Calculated properties

According to PET-MAD-S 1.6 (machine-learned potential), triclinic Cu2ZnZrSSe3 in P1, triclinic has a volume of 22.2 Å³/atom. According to SCC-DFTB+LJ (tight binding), C8H10 in P21/c (at 3 GPa) has a theoretical smallest direct gap of 4.956 eV. According to HSEsol, orthorhombic NbWCoCu intermetallic in Pmm2, orthorhombic has a density of states within about 0.2 eV of the Fermi level of 0.482 states/eV per atom and a mean Fermi velocity of 5.044 10⁵ m/s. According to r2SCAN meta-GGA, tetragonal zirconium iridium palladium silicide Zr2IrPd3Si4 in P-4m2, tetragonal (using the Zr2IrNi3Si4 cell parameters) has a mean distance to the nearest neighbour of 2.380 Å and a mean distance from the Pd site to its first shell of neighbours of 2.280 Å.